{"formula": "fluorinated α-Al2O3(0001) with 5.1 terminal F and 5.1 bridging F per nm²", "case": "recoil ejection of Al from the surface, kick along the outward normal to the Al atom, which has 5 Al-O and 1 Al-F bonds to the surface and lies 3.24 Å below the highest atom, 1.37 nm² cell at 0 K, one trajectory after a recoil of 24.94 eV", "xc": "r2SCAN molecular dynamics", "force pulling the Al back (at 4.1 fs) [eV/Å]": 6.79, "force pulling the Al back (at 8.49 fs) [eV/Å]": 3.68, "force pulling the Al back (at 12.35 fs) [eV/Å]": 3.70, "force pulling the Al back (at 17.22 fs) [eV/Å]": 5.45, "force pulling the Al back (at 21.62 fs) [eV/Å]": 6.00, "force pulling the Al back (at 27.46 fs) [eV/Å]": 3.62}